With r2SCAN + T-matrix and Boltzmann transport, we obtain for In on Mg's site in MgO in Fm-3m (charge +1, no free-carrier scattering, 1e20 defects/cm³) (remark: this method missed its lab check on dopants that give free carriers) a mean phonon-defect scattering rate τ⁻¹ at 2 THz from the mass perturbation VM alone of 2.0 ns⁻¹, a mean phonon-defect scattering rate τ⁻¹ at 3 THz from the mass perturbation VM alone of 24 ns⁻¹, a mean phonon-defect scattering rate τ⁻¹ at 4 THz from the mass perturbation VM alone of 320 ns⁻¹, a mean phonon-defect scattering rate τ⁻¹ at 6 THz from the mass perturbation VM alone of 74 ns⁻¹, a mean phonon-defect scattering rate τ⁻¹ at 8 THz from the mass perturbation VM alone of 29 ns⁻¹ and a mean phonon-defect scattering rate τ⁻¹ at 12 THz from the mass perturbation VM alone of 21 ns⁻¹. With r2SCAN + T-matrix and Boltzmann transport, we obtain for a substitutional iodine impurity at the carbon site (I_{C}) in 3C-carborundum in No. 216 (defect charge +3, concentration 1e20 cm⁻³, carrier-phonon scattering not included) (remark: this method missed its lab check on dopants that give free carriers) a mean phonon-defect scattering rate τ⁻¹ at 2 THz from the mass perturbation VM alone of 1.5 ns⁻¹, a mean phonon-defect scattering rate τ⁻¹ at 3 THz from the mass perturbation VM alone of 13 ns⁻¹, a mean phonon-defect scattering rate τ⁻¹ at 4 THz from the mass perturbation VM alone of 110 ns⁻¹, a mean phonon-defect scattering rate τ⁻¹ at 6 THz from the mass perturbation VM alone of 270 ns⁻¹, a mean phonon-defect scattering rate τ⁻¹ at 8 THz from the mass perturbation VM alone of 79 ns⁻¹ and a mean phonon-defect scattering rate τ⁻¹ at 12 THz from the mass perturbation VM alone of 75 ns⁻¹. Calculations on Si on Zn's site in wurtzite ZnO in P63mc (charge +2, no free-carrier scattering, 1e20 defects/cm³) with HSE06 (partly with r2SCAN force constants) + T-matrix and Boltzmann transport (remark: the same calculation in r2SCAN missed its lab check on dopants that give free carriers) yield a mean phonon-defect scattering rate τ⁻¹ at 1.5 THz from the mass perturbation VM alone of 0.24 ns⁻¹, a mean phonon-defect scattering rate τ⁻¹ at 2 THz from the mass perturbation VM alone of 0.73 ns⁻¹, a mean phonon-defect scattering rate τ⁻¹ at 3 THz from the mass perturbation VM alone of 5.7 ns⁻¹ and a mean phonon-defect scattering rate τ⁻¹ at 4 THz from the mass perturbation VM alone of 19 ns⁻¹. With r2SCAN + T-matrix and Boltzmann transport, we obtain for a substitutional antimony impurity at the gallium site (Sb_{Ga}) in hexagonal gallium mononitride (neutral point defects, number density 1·10²⁰ cm⁻³) (remark: this method missed its lab check) a mean phonon-defect scattering rate τ⁻¹ at 1 THz from the mass perturbation VM alone of 0.027 ns⁻¹, a mean phonon-defect scattering rate τ⁻¹ at 1.5 THz from the mass perturbation VM alone of 0.15 ns⁻¹, a mean phonon-defect scattering rate τ⁻¹ at 2 THz from the mass perturbation VM alone of 0.58 ns⁻¹, a mean phonon-defect scattering rate τ⁻¹ at 3 THz from the mass perturbation VM alone of 5.7 ns⁻¹, a mean phonon-defect scattering rate τ⁻¹ at 4 THz from the mass perturbation VM alone of 45 ns⁻¹ and a mean phonon-defect scattering rate τ⁻¹ at 6 THz from the mass perturbation VM alone of 22 ns⁻¹. With r2SCAN + T-matrix and Boltzmann transport, we obtain for Zn on Al's site in alpha-Al2O3 in R-3c (charge -1, no free-carrier scattering, 1e20 defects/cm³) (remark: this method missed its lab check on dopants that give free carriers) a mean phonon-defect scattering rate τ⁻¹ at 2 THz from the mass perturbation VM alone of 0.16 ns⁻¹, a mean phonon-defect scattering rate τ⁻¹ at 3 THz from the mass perturbation VM alone of 1.1 ns⁻¹, a mean phonon-defect scattering rate τ⁻¹ at 4 THz from the mass perturbation VM alone of 5.0 ns⁻¹, a mean phonon-defect scattering rate τ⁻¹ at 6 THz from the mass perturbation VM alone of 92 ns⁻¹, a mean phonon-defect scattering rate τ⁻¹ at 8 THz from the mass perturbation VM alone of 85 ns⁻¹ and a mean phonon-defect scattering rate τ⁻¹ at 12 THz from the mass perturbation VM alone of 38 ns⁻¹. Calculations on a manganese substitutional (Mn_{Si}) in diamond cubic elemental silicon in No. 227 (defect conc. 1E20/cm³, zero charge, 3 unpaired e⁻) with PBEsol (partly with r2SCAN force constants) + T-matrix and Boltzmann transport (remark: the same calculation in r2SCAN missed its lab check; leaves out scattering by the defect's spin or reorientation; rough, as its electronic state depends on the k-points; rough, as an atom is too loosely held to be harmonic) yield a mean phonon-defect scattering rate τ⁻¹ at 1 THz from the mass perturbation VM alone of 0.032 ns⁻¹, a mean phonon-defect scattering rate τ⁻¹ at 1.5 THz from the mass perturbation VM alone of 0.19 ns⁻¹, a mean phonon-defect scattering rate τ⁻¹ at 2 THz from the mass perturbation VM alone of 0.79 ns⁻¹, a mean phonon-defect scattering rate τ⁻¹ at 3 THz from the mass perturbation VM alone of 18 ns⁻¹, a mean phonon-defect scattering rate τ⁻¹ at 4 THz from the mass perturbation VM alone of 34 ns⁻¹ and a mean phonon-defect scattering rate τ⁻¹ at 6 THz from the mass perturbation VM alone of 20 ns⁻¹. With PBEsol (partly with r2SCAN force constants) + T-matrix and Boltzmann transport, we obtain for a beryllium substitutional (Be_{C}) in diamond (carbon) (defect charge -2, concentration 1e20 cm⁻³, carrier-phonon scattering not included) (remark: the same calculation in r2SCAN missed its lab check on dopants that give free carriers; from a small supercell, whose images affect the defect strongly) a mean phonon-defect scattering rate τ⁻¹ at 4 THz from the mass perturbation VM alone of 0.0028 ns⁻¹, a mean phonon-defect scattering rate τ⁻¹ at 6 THz from the mass perturbation VM alone of 0.014 ns⁻¹, a mean phonon-defect scattering rate τ⁻¹ at 8 THz from the mass perturbation VM alone of 0.047 ns⁻¹, a mean phonon-defect scattering rate τ⁻¹ at 12 THz from the mass perturbation VM alone of 0.28 ns⁻¹, a mean phonon-defect scattering rate τ⁻¹ at 16 THz from the mass perturbation VM alone of 1.3 ns⁻¹ and a mean phonon-defect scattering rate τ⁻¹ at 24 THz from the mass perturbation VM alone of 5.5 ns⁻¹. With PBEsol (partly with r2SCAN force constants) + T-matrix and Boltzmann transport, we obtain for a substitutional selenium impurity at the oxygen site (Se_{O}) in beta-gallium sesquioxide (threefold-coordinated O site with two octahedral Ga neighbors, neutral charge state, defect concentration 1×10²⁰ cm⁻³) (remark: the same calculation in r2SCAN missed its lab check; the longest shear waves are probably too slow) a mean phonon-defect scattering rate τ⁻¹ at 1 THz from the mass perturbation VM alone of 0.078 ns⁻¹. Calculations on Cl on N's site in wurtzite AlN in P63mc (charge +2, no free-carrier scattering, 1e20 defects/cm³) with PBEsol (partly with r2SCAN force constants) + T-matrix and Boltzmann transport (remark: the same calculation in r2SCAN missed its lab check on dopants that give free carriers) yield a mean phonon-defect scattering rate τ⁻¹ at 2 THz from the mass perturbation VM alone of 0.088 ns⁻¹, a mean phonon-defect scattering rate τ⁻¹ at 3 THz from the mass perturbation VM alone of 0.49 ns⁻¹, a mean phonon-defect scattering rate τ⁻¹ at 4 THz from the mass perturbation VM alone of 1.8 ns⁻¹, a mean phonon-defect scattering rate τ⁻¹ at 6 THz from the mass perturbation VM alone of 18 ns⁻¹, a mean phonon-defect scattering rate τ⁻¹ at 8 THz from the mass perturbation VM alone of 24 ns⁻¹ and a mean phonon-defect scattering rate τ⁻¹ at 12 THz from the mass perturbation VM alone of 21 ns⁻¹. Calculations on a substitutional gold impurity at the zinc site (Au_{Zn}) in IGZO in No. 160 (ordered cell, defect charge +1, defect density 1e20 cm⁻³, scattering by free carriers not included) with HSE06 (partly with r2SCAN force constants) + T-matrix and Boltzmann transport (remark: the same calculation in r2SCAN missed its lab check on dopants that give free carriers; the real, disordered material conducts heat much less well) yield a mean phonon-defect scattering rate τ⁻¹ at 0.5 THz from the mass perturbation VM alone of 0.021 ns⁻¹, a mean phonon-defect scattering rate τ⁻¹ at 1 THz from the mass perturbation VM alone of 0.43 ns⁻¹, a mean phonon-defect scattering rate τ⁻¹ at 1.5 THz from the mass perturbation VM alone of 3.8 ns⁻¹, a mean phonon-defect scattering rate τ⁻¹ at 2 THz from the mass perturbation VM alone of 46 ns⁻¹, a mean phonon-defect scattering rate τ⁻¹ at 3 THz from the mass perturbation VM alone of 39 ns⁻¹ and a mean phonon-defect scattering rate τ⁻¹ at 4 THz from the mass perturbation VM alone of 47 ns⁻¹. Calculations on a substitutional tantalum impurity at the indium site (Ta_{In}) in ZB indium monoarsenide (defect charge +2, concentration 1e20 cm⁻³, carrier-phonon scattering not included) with PBEsol (partly with r2SCAN force constants) + T-matrix and Boltzmann transport (remark: the same calculation in r2SCAN missed its lab check on dopants that give free carriers; the change in the bonds probably reaches beyond the atoms calculated; from a small supercell, whose images affect the defect strongly; the host's gap nearly or wholly closes in this functional) yield a mean phonon-defect scattering rate τ⁻¹ at 0.5 THz from the mass perturbation VM alone of 0.029 ns⁻¹, a mean phonon-defect scattering rate τ⁻¹ at 1 THz from the mass perturbation VM alone of 1.7 ns⁻¹, a mean phonon-defect scattering rate τ⁻¹ at 1.5 THz from the mass perturbation VM alone of 12 ns⁻¹ and a mean phonon-defect scattering rate τ⁻¹ at 2 THz from the mass perturbation VM alone of 7.6 ns⁻¹. With HSE06 (partly with r2SCAN force constants) + T-matrix and Boltzmann transport, we obtain for a substitutional phosphorus impurity at the boron site (P_{B}) in cubic boron monoarsenide in No. 216 (neutral point defects, number density 1·10²⁰ cm⁻³) (remark: the same calculation in r2SCAN missed its lab check; rough, as its electronic state depends on the k-points; the force constants are rough) a mean phonon-defect scattering rate τ⁻¹ at 1.5 THz from the mass perturbation VM alone of 0.016 ns⁻¹, a mean phonon-defect scattering rate τ⁻¹ at 2 THz from the mass perturbation VM alone of 0.054 ns⁻¹, a mean phonon-defect scattering rate τ⁻¹ at 3 THz from the mass perturbation VM alone of 0.35 ns⁻¹, a mean phonon-defect scattering rate τ⁻¹ at 4 THz from the mass perturbation VM alone of 1.9 ns⁻¹, a mean phonon-defect scattering rate τ⁻¹ at 6 THz from the mass perturbation VM alone of 4.4 ns⁻¹ and a mean phonon-defect scattering rate τ⁻¹ at 8 THz from the mass perturbation VM alone of 1.2 ns⁻¹.